Formula, Symmetry, Method, Formation enthalpy [eV/atom]
rhombohedral AsCs2O3Tl, R3m, r²SCAN, -1.5